Calculated properties

Crystal  Symmetry  Case  Method  Mean nearest-neighbour distance [Å]  Shortest Sn nearest-neighbour distance [Å]  Distance from tin to the furthest atom in its first coordination sphere [Å]
S4SnTe  No. 10  [100]–[010] shear strain: +4.5%  HSE06+D3  2.577  2.563  2.572